Within RPBE on r2SCAN geometries, dissolved Ir in VN in P-6m2 (rich limits set by the pure elements or spontaneous vacancies, ignoring other compounds) (remark: the same calculation in r2SCAN missed its lab check) is found to have an activation energy for V-vacancy-mediated diffusion at equilibrium under V-rich conditions, referenced to the most stable site of 6.12 eV and an activation energy for V-vacancy-mediated diffusion at equilibrium under N-rich conditions, referenced to the most stable site of 4.18 eV.
Within RPBE//r2SCAN+rVV10, the etch step NF3(g) → F (on 1 W) + NF2 (on 1 O) (NF3 breaking its N-F bond) on pristine monoclinic WO3(001) (1.08 nm² cell) (remark: not checked against measurements) is found to have an activation barrier relative to the adsorbed state of 0.81 eV, an E_TS relative to the separated reactants of 1.14 eV, an activation barrier in the reverse direction of 0.79 eV and an overall barrier (largest rise from any state to a later one) of 1.14 eV.
An O atom (bonded to 3 In; 2.93 Å from the defect) at an O vacancy holding one H (charge +1; as H on metal; the missing O was bonded to 1 In and 2 Ga; nearest metals Ga at 1.9 Å, Ga at 2.5 Å, In at 2.6 Å, In at 2.9 Å and Ga at 3.6 Å) in amorphous In-Ga oxide (In:Ga = 2:1) was studied in DFT (r2SCAN) (remark: such values missed their lab check; a learned potential made the glass), where its ¹⁷O NMR quadrupolar coupling parameter C_Q equals 5.28 MHz and its asymmetry parameter of the nuclear quadrupole interaction equals 0.35.
A C atom (in C6H17HfN3; bonded to 3 H and N; one of 5 alike) of the adsorbed product of the step O-Hf(NMe2)3* + O → O-Hf(NMe2)2(NMeCH2)* + OH (earlier: Hf(NMe2)4 binds at O-H and loses NMe2 as HNMe2) on hydroxylated (-111) face of monoclinic-phase HfO2 bearing 2.3 terminal and 2.3 bridging OH groups per square nanometer (coverage 0.76 per nm²) was studied in r2SCAN on r2SCAN+rVV10 geometries (remark: the product may have lower forms), where its net Bader charge of the carbon atom in the ground state equals 0.34 e, its Bader charge of C with the core hole (hole charge included) equals -0.76 e, its gain in QTAIM electron population of the adsorbate due to the core hole (exaggerates the charge transfer) equals 0.18 and its difference between the highest and lowest initial-state C 1s shifts of like atoms equals 0.25 eV.
the aqueous cleavage of the Si-Si bond of SiH2-SiH2 in the ring SiH2(SiH2)4 (a cluster model of amorphous silicon) by HF (3 further explicit waters, etchant at 1 mol/L, direct path with no adduct) was studied in LC-ωPBE-D3(BJ)/SMD//B3LYP-D4 (remark: this method missed its lab check), where its overall free-energy barrier ΔG‡ (25 °C, largest climb from the reactants or any earlier minimum) equals 118.1 kJ mol⁻¹ and its decadic logarithm of the Eyring–Polanyi rate per bond in s⁻¹ at 25 °C with etchant at 1 mol dm⁻³ equals -7.9.
Within LAK on r2SCAN geometries, diamond (Fd-3m) with Sn on 3.12% of the C sites (5.5×10²¹ cm⁻³) (periodic array of neutral dopants, at the undoped r2SCAN lattice, no spin-orbit coupling) (remark: not checked against measurements) is found to have an electron–dopant scattering potential (rms matrix element × cell volume) for states 1.25 Å⁻¹ apart and 0.34 eV from the band edge of 37 eV Å³.
Within r2SCAN+rVV10, a single Na adatom on Si(100)-(2×1), with one OH and one H on each dimer, and every OH on the same side of the row (remark: this method missed its lab check on barriers; may depend on the cell and k-mesh) is found to have a lowest-barrier direction's hop activation energy of 0.412 eV and a hopping diffusion barrier along the second easiest direction of 0.902 eV.
Within hybrid DFT (HSE06), interstitial O near the orthorhombic Hf0.5Zr0.5O2(100)/amorphous Al2O3 interface (0.6 Å into the orthorhombic Hf0.5Zr0.5O2 from interface 1, bonded to 1 Al + 1 Hf + 1 O + 1 Zr at charge +2, bonded to 1 Al + 1 Hf + 1 Zr at charge -2) (remark: one site in one model; the defect moves or rebonds away from this site; this method missed its lab check) is found to have a defect level (0/-2) above E_V of a-Al2O3 of 2.15 eV and an E_C − E_t (0/-2, a-Al2O3) of 3.29 eV.
W_{i} in magnesium aluminium oxide spinel in #227 was studied in hybrid DFT (HSE06) (remark: a lower state may be missing; this method missed its lab check on levels), where its E_ZPL (electron capture, initial charge +4) equals 4.47 eV, its lattice relaxation energy for electron capture by the +4 charge state equals 1.13 eV, its mean energy of the phonons coupled to electron capture by a center of charge +4 equals 92 meV, its Huang–Rhys factor (lower bound) for electron capture in the +4 charge state equals 12.3, its configuration-coordinate crossing-point barrier for electron capture by the +4 charge state equals 2.47 eV and its luminescence peak if a centre of charge +4 captures an electron radiatively equals 3.34 eV.
A N_{i}-Zr_{Al} pair in w-aluminium nitride (charge +1, spin 1/2, about C1 symmetry, nucleus: N with 4 Al at 1.86 to 1.90 Å, 3.73 Å from the atom with the most spin) was studied in r2SCAN on HSE06 geometries, where its quadrupolar coupling constant C_Q for nitrogen-14 equals -0.54 MHz and its ∫(ρ↑ − ρ↓) dV over the atom's Voronoi cell equals 0.028 electrons.
Within PBE0-D3(BJ)/SMD//B3LYP-D4, the oxidation of the Si–H bond in SiF3-H by ClO⁻ in water (3 further explicit waters, etchant at 1 mol/L, multistep oxidation) (remark: this method missed its lab check; only the oxidant's O transfer was searched, and its Cl transfer may be much faster) is found to have a Gibbs energy of activation at 25 °C taken as the largest increase from the reactants or any preceding minimum on or off the reaction path of 51.2 kJ mol⁻¹ and a decadic logarithm of the Eyring–Polanyi rate per bond in s⁻¹ at 25 °C with etchant at 1 mol dm⁻³ of 3.8.
An In atom (bonded to 4 O at 2.03 to 2.14 Å) in indium zinc oxide (amorphous, 2 In per 1 Zn) (defect-free, quenched sample 5) was studied in HSE06 on r2SCAN geometries (remark: such values missed their lab check, which had only other elements; a learned potential made the glass; the sign means little, as η is near 1), where its indium-115 quadrupolar coupling C_Q equals -407 MHz.
Within RPBE on r2SCAN geometries, Pt on Ru's site in amorphous Ru70Ta30 (mean over sites) (remark: the same calculation in r2SCAN missed its lab check; a learned potential made the glass; sites were chosen for an easy hop of the host's atom) is found to have a ΔQ relative to Ru self-diffusion (ΔE_m − E_b, vacancy mechanism, E_b > 0 for attraction) of -0.31 eV.
Within rev-vdW-DF2//r2SCAN+rVV10, the etch reaction MnCl2(s) + 2 H2(g) → MnH2(g) + 2 HCl(g) of MnCl2 bulk phase in R-3m (remark: only r2SCAN+rVV10 has a lab check's verdict) is found to have an overall reaction energy, normalized per atom removed of 5.57 eV.
Within r2SCAN+rVV10 on r2SCAN geometries, an extra Cr atom in amorphous InGaZnO4 (charge +3, mean over cells) (remark: not checked against measurements; a learned potential made the glass) is found to have a migration barrier over 10 Å from the lowest-energy site of 3.31 eV.
gaseous GeMe3(OSiMe3) (name: trimethyl(trimethylsiloxy)germane) was studied in binary-encounter-Bethe (BEB) theory on G0W0 levels//ωB97X-D3(BJ) (remark: not checked against measurements), where its electron-impact total ionization cross section (TICS) at 70 eV equals 27.9 Å², its electron-impact total ionization cross section (TICS) at 100 eV equals 26.8 Å², its electron-impact total ionization cross section (TICS) at 200 eV equals 20.9 Å², its electron-impact total ionization cross section (TICS) at 500 eV equals 12.1 Å² and its electron-impact total ionization cross section (TICS) at 1000 eV equals 7.27 Å².
An ordered monolayer of the amine C4H11N (R-NH2 → RNH2*, R = butyl) on clean β-Mo2N-structure W2N(001), tetragonal phase was studied in r2SCAN+rVV10 on rev-vdW-DF2 geometries (remark: this kind of calculation missed its lab check), where its preferred areal density based on per-molecule energy (3.64 versus 5.46) equals 3.64 molecules/nm².
gaseous RuO4 (name: ruthenium tetroxide) was studied in binary-encounter-Bethe (BEB) theory on G0W0 levels//ωB97X-D3(BJ) (remark: not checked against measurements), where its electron-impact total ionization cross section (TICS) at 200 eV equals 8.83 Å², its electron-impact total ionization cross section (TICS) at 500 eV equals 5.65 Å² and its electron-impact total ionization cross section (TICS) at 1000 eV equals 3.55 Å².
Within DFT (r2SCAN), a Li_{Ga}-B_{Ga} pair in wurtzite gallium mononitride (net spin 1 μB at charge +1 and 0 μB at charge 0, in a metastable form at charge +1) (remark: the same atoms are lower as another defect; the spin is unsure; one charge would lose its carrier to a band; such energies were too low in their lab check) is found to have a photon energy of vertical emission on electron capture at charge +1, if radiative of 2.17 eV and a vertical photoionization energy for hole emission from charge state +1 of 0.20 eV.
Within r2SCAN with half a core hole, an O atom (neighbours Zn at 1.96 Å (which has 4 O), Zn at 2.05 Å (4 O), Zn at 2.09 Å (4 O), In at 2.16 Å (6 O)) in indium zinc oxide (amorphous, 1 In per 3 Zn) (defect-free, quenched sample 6, 1 eV broadening, energy scale calibrated to ZnO's measured peak) (remark: such values missed their lab check; a learned potential made the glass) is found to have an onset energy of the oxygen K-edge NEXAFS spectrum at the 0.25 Mb level of 531.58 eV, a centroid energy of the O K-edge absorption spectrum between 528 and 548 eV of 538.57 eV, a location of the 1st of 3 maxima in the O K-edge absorption cross-section of 535.0 eV, a photon energy of O K-edge absorption peak 2 of 3 of 538.6 eV and an O K-edge XAS peak energy E_peak (3rd of 3) of 542.7 eV.
Within DFT (r2SCAN), F trapped at a vacancy of Si in tetragonal moly disilicide in #139 (F next to 1 Mo and 4 Si) (remark: not checked against measurements) is found to have a ZPE-uncorrected E_bind(F_i–vacancy) with attraction taken as positive of 4.18 eV and a ZPE-corrected binding energy of interstitial fluorine to the vacancy (positive for attraction) of 4.21 eV.
Within RPBE//r2SCAN+rVV10, the etch step (*Si)2(*SiCl)GeCl + H(g) → (*Si)(*SiCl)GeHCl + *Si• (H• breaking the Ge-Si back bond, from the Ge side) on Si0.5Ge0.5(100)-(2×1), with one Cl on each dimer atom (at a site with one Ge that starts bonded to Cl at 2.16, Si at 2.40, Si at 2.41 and Si at 2.46 Å, whose 2.41 Å bond breaks, 1.22 nm² cell) (remark: not checked against measurements; one random arrangement of the alloy; the product isn't quite the equation's) is found to have a reaction energy at the most favourable site found (product relative to separated reactants) of -0.78 eV.
Within ωB97M-V/C-PCM//B3LYP-D4, the aqueous cleavage of the Si-O bond of Si(OH)3-OH by OH⁻ with N(CH3)4⁺ (3 further explicit waters, etchant at 1 mol/L, its parts already together, associative path) (remark: this method missed its lab check) is found to have a ΔG(separated reactants → reactant complex) at 25 °C of -23.9 kJ mol⁻¹, a ΔG of TS1 for Si-O bond formation at 25 °C with respect to the separate reactants of 21.6 kJ mol⁻¹, a free energy of the adduct intermediate relative to the isolated reactants at 25 °C of -4.9 kJ mol⁻¹, a relative free energy of TS2 at 25 °C (Si-O cleavage, separated reactants taken as zero) of 24.4 kJ mol⁻¹ and a ΔG_PC relative to isolated reactants (T = 25 °C) of -29.4 kJ mol⁻¹.
Si on Al's site near the interface of Al2O3 on Si(001) (7.1 Å into the amorphous Al2O3 from interface 2, the lower (001) face of Si against Al2O3, at a site bonded to 5 O, Fermi level at the VBM of Si, against Si and fcc Al) was studied in hybrid DFT (HSE06) (remark: one site in one model; includes a wider rearrangement of the stack; not converged with the cell's size; a hybrid's energy for a metal is a doubtful reference; not checked against measurements), where its defect formation energy E_f for q = +1 equals 0.76 eV.
Within LAK on r2SCAN geometries, an H atom (neighbours Zn at 1.64 Å (which has 3 O), Ga at 1.66 Å (4 O), In at 2.23 Å (4 O); nearest O at 2.33 and 2.48 Å) at an O vacancy with one H 3.6 Å away (charge 0; as H on metal; the missing O was bonded to 1 In, 1 Ga and 1 Zn; the metals nearest to the vacant site are In at 1.9 Å, In at 2.0 Å, In at 2.1 Å, In at 3.3 Å and In at 3.8 Å) in amorphous indium gallium zinc oxide with an atomic ratio of In:Ga:Zn = 2:1:2 (remark: a learned potential made the glass; this form is never the stable one in HSE06) is found to have a s contribution to the local spin moment in the PAW sphere of 0.004 electrons.
Within ωB97M-V/SMD//B3LYP-D4, OH⁻-induced Si–N bond scission at the SiF2-NH unit of the silicon nitride model ring SiF2NH(SiH2NH) in water (3 further explicit waters, etchant at 1 mol/L, an alternative to the lowest path found, associative path) (remark: this method missed its lab check; ωB97M-V's Si-N barriers are far below those from measured etch rates) is found to have an overall free-energy barrier ΔG‡ (25 °C, largest climb from the reactants or any earlier minimum) of 38.7 kJ mol⁻¹.
SiCl3 adsorbed on Si-terminated Mo3Si(110) precovered with 8.9 O per nm² (1.35 nm² cell) was studied in r2SCAN+rVV10//rev-vdW-DF2 (remark: the same calculation in rev-vdW-DF2 missed its lab check on clean surfaces; the layer has a lower arrangement that the search missed), where its formation energy w.r.t. HCl(g) + SiH4(g) + H2(g) equals -2.99 eV.
2H-MoTe2 (P63/mmc) substitutionally doped with arsenic to 2.6×10²⁰ cm⁻³ (1% of the tellurium sites) (bulk layered crystal, periodic array of neutral dopants, at the undoped r2SCAN+rVV10 lattice, no spin-orbit coupling) was studied in r2SCAN on r2SCAN+rVV10 geometries (remark: the same calculation in HSE06 missed its lab check), where its calculated E_g(charged) − E_g(neutral) for the undoped host with as many holes in jellium equals 0.003 eV.
Ir_{i} in β-trisilicon tetranitride in #176 (charge -2, spin 1/2, about C3h symmetry, nucleus: Si with 4 N at 1.78 to 1.86 Å and 1 Ir at 2.45 Å, 2.45 Å from the atom with the most spin, mean of 3 alike) was studied in hybrid DFT (HSE06) (remark: this charge is never the stable one; the isotropic part lacks core polarization), where its isotropic hyperfine interaction with the ²⁹Si nucleus equals -7.39 MHz and its ²⁹Si anisotropic hyperfine parameter b (with A∥ = a + 2b) equals -4.75 MHz.
the C54-TiSi2(111) surface step SiH2I2(a) → SiH2I(a) + I(a) (Si-terminated, 3.7 N(CH3)2/nm² preadsorbed) (1.36 nm² cell) was studied in RPBE//rev-vdW-DF2 (remark: it may split as it lands; the layer rearranges into a higher form than its reference, and a lower one may exist; the reactant is unbound in this method, so this means little), where its activation barrier relative to the adsorbed reactant equals 1.55 eV.
An H atom (of a hydroxyl; nearest O at 1.008 and 1.63 Å; its O has Ga at 1.87 Å (which has 4 O), Ga at 2.20 Å (5 O), Ga at 2.31 Å (5 O)) at interstitial H (charge +1; as a hydroxyl; nearest metals Ga at 2.2 Å, Ga at 2.4 Å, Ga at 2.7 Å, Ga at 2.7 Å and Ga at 2.8 Å) in indium gallium oxide (amorphous, 1 In per 2 Ga) was studied in DFT (r2SCAN) (remark: such values missed their lab check, which had only other elements; a learned potential made the glass; includes a lasting rearrangement of the glass), where its ²H C_Q equals 0.174 MHz and its asymmetry parameter of the nuclear quadrupole interaction equals 0.12.
The O atom (of those within 4 Å) whose 1s level changes most at an O vacancy (charge 0) in amorphous indium gallium zinc oxide with an atomic ratio of In:Ga:Zn = 4:1:1 was studied in LAK with a full core hole on r2SCAN geometries (remark: such values missed their lab check; a learned potential made the glass; some sites may ionize in a larger cell; some sites aren't minima in HSE06; some sites include a lasting rearrangement of the glass), where its ΔE_onset(O K-edge), defect minus pristine at the same atom, mean of 3 sites bonded to 3 In equals -0.14 eV, its avg. O K-edge XAS ΔE_onset (3 sites bonded to 3 In + 1 Zn, ref. same atom without defect) equals -0.74 eV, its ΔE_onset(O K-edge), defect minus pristine at the same atom, mean of 6 sites bonded to 4 In equals -0.38 eV, its O K-edge XAS center-of-mass shift vs. the same atom with no defect (avg. of 25 sites) equals -0.10 eV, its shift of the intensity-weighted mean energy of the oxygen K-edge absorption from the same atom's defect-free value, minimum over 25 sites equals -0.35 eV and its change in centroid energy of an atom's O K-edge absorption on introducing the defect, highest of 25 sites equals 0.29 eV.